Computed values

With DFT-HSE06, we obtain for Co4SrBaO8 (P-31m, no. 162) (remark: not the ground state; doubtful: the run may have ended in a false, metastable or unconverged electronic or spin state) a magnetic moment of 0.6 μB/atom.